Task: estimate the BLYP result for corundum-type Mg₄O₉Ta₂.
Answer: E_f -3.01 eV/atom

Task: estimate the B3LYP result for monoclinic gold monoselenide (AuSe) in C2/m, monoclinic (remark: it relaxed far from the starting structure).
Answer: theoretical bandgap 2.15 eV
In the lab, AuSe (C2/m) shows a band gap of 0.6 eV (α, bulk).